| Formula | Symmetry | Theory | Result |
|---|---|---|---|
| PtSnSe | P2₁3 | HSE06 | hole Fermi surface complexity factor (HSE06) 7.1; m_h* in the lightest direction (HSE06) 0.30 m_e; largest eigenvalue of the HSE06 hole effective mass tensor 0.30 m_e; smallest HSE06-calculated vertical energy distance from the hole band to the next band near the VB edge 0.35 eV; assured HSE06 complexity factor for holes 7.1; assured DOS mass m_d* for holes from HSE06 1.11 m_e |
| Ni₇B₃ | P6₃mc | r2SCAN | average volume per atom 8.9 A^3/atom |